DFT results

| crystal | space group | system | functional | formation energy [eV] |
|---|---|---|---|---|
| Sr2CrWO8 | I-4 | neutral O vacancy, O-rich | r²SCAN | 3.3 |